gaseous TiCp, name: (cyclopentadienyl)titanium by ωB97X-D3(BJ) (remark: a ground state's spin is unsure) => ZPVE 2.278 eV
gaseous GaCl3(thf), name: trichloro(tetrahydrofuran)gallium by ωB97X-D3(BJ) => ZPVE 3.388 eV